Computed values

Q: What does LDA give for RbKH4N2 (Pm) (+1.5% uniaxial strain along [100], other dimensions held)?
A: The energy relative to the unstrained cell is 0.187 meV/atom and the uniaxial stress, positive in tension is 0.593 GPa.

Q: What does PBE+D3(BJ) give for BiSb3S2Te4 (R3m) (ε_biax = +2.4% in the (001) plane, all other strains zero)?
A: The energy relative to the unstrained cell is 10.91 meV/atom and the mean in-plane stress, positive in tension is 2.361 GPa.

Task: estimate the GGA-PBE result for Rb4SeS4 (P-43m) ([110], [001] shear strain component = +3%).
Answer: energy relative to the unstrained cell 0.500 meV/atom and shear stress 0.149 GPa

Task: estimate the PET-OMat-S (machine-learned potential) result for Mn6GaAl (Cmmm) (ε_biax = +2.4% in the (001) plane, all other strains zero).
Answer: energy relative to the unstrained cell 13.13 meV/atom and mean in-plane stress, positive in tension 7.693 GPa

Task: estimate the PBE+D3(BJ) result for PdS2 (palladium disulfide) (Pbca) (-2% axial strain in the [001] direction) (remark: doubtful: the k-mesh, or the interpolation on it, may be too coarse).
Answer: energy relative to the unstrained cell 0.684 meV/atom and uniaxial stress, positive in tension -0.610 GPa

Q: What does GFN1-xTB (tight binding) give for InN (indium mononitride) (ε_biax = +1% in the (0001) plane)?
A: The energy relative to the unstrained cell is 1.441 meV/atom and the mean in-plane stress, positive in tension is 1.299 GPa.

Task: estimate the CHGNet 0.3.0 (machine-learned potential) result for AgCo7O8 (R-3m) (+3% strain along [0001], no Poisson relaxation) (remark: doubtful: it relaxed to a cell whose proportions differ from the given one's by over 8%).
Answer: energy relative to the unstrained cell 4.435 meV/atom and uniaxial stress, positive in tension 4.753 GPa

Q: What does GGA-PBE give for Na2Si2O5 (P4/mmm) (-0.5% biaxial strain in the (100) plane)?
A: The energy relative to the unstrained cell is -0.035 meV/atom and the mean in-plane stress, positive in tension is 0.096 GPa.

Task: estimate the SevenNet-l3i5 (machine-learned potential) result for SrHg2Si2 (Imm2) (ε_biax = -1.2% in the (001) plane).
Answer: energy relative to the unstrained cell 1.472 meV/atom and mean in-plane stress, positive in tension -0.861 GPa

Q: What does PET-OMAD-S (machine-learned potential) give for AlInGa2Sb4 (Pm) (-0.8% biaxial strain in the (001) plane)?
A: The energy relative to the unstrained cell is 1.151 meV/atom and the mean in-plane stress, positive in tension is -0.768 GPa.

Q: What does LDA give for Ga2CS (P3m1) (ε_biax = +1% in the (0001) plane)?
A: The energy relative to the unstrained cell is 2.723 meV/atom and the mean in-plane stress, positive in tension is 2.760 GPa.

Q: What does GGA-PBE give for zinc-blende SiGe (ε_biax = +0.75% in the (001) plane)?
A: The energy relative to the unstrained cell is 1.105 meV/atom and the mean in-plane stress, positive in tension is 1.058 GPa.